CSiO4 [I41md]
functional: DFT (PBEsol)
m_e*: 0.48 mₑ